Computed values

Compound, Symmetry, Method, Remark, Result
ZnBeSe2, Cm, r2SCAN, signs depend on the cell's orientation, Pockels coefficient (r11) -1.08 pm/V; Pockels coefficient (r42) 0.86 pm/V; Pockels coefficient (r31) 0.66 pm/V; Pockels coefficient (r23) 0.66 pm/V; Pockels coefficient (r33) -0.63 pm/V; Pockels coefficient (r53) 0.58 pm/V
BaSr3Bi2O, I4mm, r²SCAN and r²SCAN+rVV10, signs depend on the cell's orientation, Pockels coefficient (r13) -3.05 pm/V; Pockels coefficient (r33) 2.45 pm/V; Pockels coefficient (r51) -2.31 pm/V
orthorhombic magnesium silicon nitride, -, r2SCAN, signs depend on the cell's orientation, Pockels coefficient (r33) 1.28 pm/V; Pockels coefficient (r13) -0.51 pm/V; Pockels coefficient (r23) -0.44 pm/V; Pockels coefficient (r51) -0.36 pm/V; Pockels coefficient (r42) -0.09 pm/V
beta-NaFeO2-type lithium thiogallate, -, r2SCAN, signs depend on the cell's orientation, Pockels coefficient (r33) -1.38 pm/V; Pockels coefficient (r23) 0.72 pm/V; Pockels coefficient (r51) 0.71 pm/V; Pockels coefficient (r13) 0.71 pm/V; Pockels coefficient (r42) 0.69 pm/V
Zn2Ge2AsP3, C2, r2SCAN, signs depend on the cell's orientation, Pockels coefficient (r12) -2.22 pm/V; Pockels coefficient (r61) -2.19 pm/V; Pockels coefficient (r32) 2.11 pm/V; Pockels coefficient (r43) 2.08 pm/V; Pockels coefficient (r41) 1.87 pm/V; Pockels coefficient (r52) 1.82 pm/V
C14H20Cl2N2Na2O7S2, C2, r²SCAN and r²SCAN+rVV10, signs depend on the cell's orientation, Pockels coefficient (r52) -0.03 pm/V; Pockels coefficient (r12) 0.03 pm/V
CaY2SnO6, R3, r2SCAN, signs depend on the cell's orientation, Pockels coefficient (r13) -0.92 pm/V; Pockels coefficient (r33) 0.89 pm/V; Pockels coefficient (r11) -0.55 pm/V; Pockels coefficient (r22) -0.29 pm/V; Pockels coefficient (r41) -0.26 pm/V; Pockels coefficient (r51) 0.05 pm/V
TiRhSn, Cm, r2SCAN, signs depend on the cell's orientation, Pockels coefficient (r33) 2.36 pm/V; Pockels coefficient (r23) 1.60 pm/V; Pockels coefficient (r51) 1.14 pm/V; Pockels coefficient (r42) 1.11 pm/V; Pockels coefficient (r31) -1.09 pm/V; Pockels coefficient (r21) 1.04 pm/V
Ba6Nb2O11, P1, r2SCAN, signs depend on the cell's orientation, Pockels coefficient (r23) -0.38 pm/V; Pockels coefficient (r62) 0.28 pm/V; Pockels coefficient (r43) 0.27 pm/V; Pockels coefficient (r51) 0.24 pm/V; Pockels coefficient (r11) 0.20 pm/V; Pockels coefficient (r12) 0.20 pm/V
ZnBeS2, Pmc2_1, r2SCAN, signs depend on the cell's orientation, Pockels coefficient (r33) -0.89 pm/V; Pockels coefficient (r23) 0.51 pm/V; Pockels coefficient (r42) 0.44 pm/V; Pockels coefficient (r51) 0.35 pm/V; Pockels coefficient (r13) 0.20 pm/V
ScSnNbO6, P4_2nm, r2SCAN, signs depend on the cell's orientation, Pockels coefficient (r33) 4.07 pm/V; Pockels coefficient (r13) 0.79 pm/V; Pockels coefficient (r51) 0.61 pm/V
ScInS2, R3m, r2SCAN, signs depend on the cell's orientation, Pockels coefficient (r33) 25.0 pm/V; Pockels coefficient (r13) 6.98 pm/V; Pockels coefficient (r22) -5.85 pm/V; Pockels coefficient (r51) -2.09 pm/V
lithium hexafluorosilicate, P321, r2SCAN, signs depend on the cell's orientation, Pockels coefficient (r11) 0.13 pm/V; Pockels coefficient (r41) -0.01 pm/V
BiZnO3, R3, r2SCAN, signs depend on the cell's orientation, Pockels coefficient (r51) 4.93 pm/V; Pockels coefficient (r41) -3.64 pm/V; Pockels coefficient (r11) -2.87 pm/V; Pockels coefficient (r33) -2.73 pm/V; Pockels coefficient (r22) -1.29 pm/V; Pockels coefficient (r13) 0.88 pm/V
ZnGa2TeSe3, P1, r²SCAN and r²SCAN+rVV10, signs depend on the cell's orientation, Pockels coefficient (r41) 3.74 pm/V; Pockels coefficient (r63) 3.68 pm/V; Pockels coefficient (r52) 3.66 pm/V; Pockels coefficient (r23) 1.04 pm/V; Pockels coefficient (r11) 0.95 pm/V; Pockels coefficient (r53) 0.84 pm/V
ZnAl2TeSe3, P1, r²SCAN and r²SCAN+rVV10, signs depend on the cell's orientation, Pockels coefficient (r13) 0.09 pm/V; Pockels coefficient (r12) 0.08 pm/V; Pockels coefficient (r43) -0.08 pm/V; Pockels coefficient (r21) -0.02 pm/V; Pockels coefficient (r61) 0.01 pm/V; Pockels coefficient (r32) 0.01 pm/V
AgGaSiS4, I-4, r2SCAN, signs depend on the cell's orientation, Pockels coefficient (r41) 3.47 pm/V; Pockels coefficient (r63) 2.77 pm/V; Pockels coefficient (r13) -1.55 pm/V; Pockels coefficient (r51) -1.39 pm/V
alpha-silicon nitride, -, r2SCAN, signs depend on the cell's orientation, Pockels coefficient (r51) 0.11 pm/V; Pockels coefficient (r13) 0.08 pm/V; Pockels coefficient (r33) 0.06 pm/V; Pockels coefficient (r11) -0.02 pm/V
Ba4BiAsO, I4mm, r²SCAN and r²SCAN+rVV10, signs depend on the cell's orientation, Pockels coefficient (r33) -5.23 pm/V; Pockels coefficient (r51) 4.16 pm/V; Pockels coefficient (r13) 3.33 pm/V
Mg3HgO4, Pmn2_1, r2SCAN, signs depend on the cell's orientation, Pockels coefficient (r33) 4.93 pm/V; Pockels coefficient (r13) -1.45 pm/V; Pockels coefficient (r23) -1.41 pm/V; Pockels coefficient (r42) -1.32 pm/V; Pockels coefficient (r51) -1.12 pm/V
Ba2As6O11, P1, r2SCAN, signs depend on the cell's orientation, Pockels coefficient (r13) -2.29 pm/V; Pockels coefficient (r33) -2.23 pm/V; Pockels coefficient (r11) 0.65 pm/V; Pockels coefficient (r62) 0.61 pm/V; Pockels coefficient (r61) 0.45 pm/V; Pockels coefficient (r63) 0.37 pm/V
SrHfGe2O7, C2, r2SCAN, signs depend on the cell's orientation, Pockels coefficient (r43) -2.17 pm/V; Pockels coefficient (r32) -1.81 pm/V; Pockels coefficient (r41) 1.47 pm/V; Pockels coefficient (r52) 0.83 pm/V; Pockels coefficient (r61) 0.80 pm/V; Pockels coefficient (r22) -0.41 pm/V
ZnN2H4Te, P2_1, r²SCAN and r²SCAN+rVV10, signs depend on the cell's orientation, Pockels coefficient (r52) 0.05 pm/V; Pockels coefficient (r43) 0.04 pm/V
CsPbF3, R3c, r2SCAN, signs depend on the cell's orientation, Pockels coefficient (r51) 5.10 pm/V; Pockels coefficient (r22) 5.00 pm/V; Pockels coefficient (r13) 5.00 pm/V; Pockels coefficient (r33) 3.66 pm/V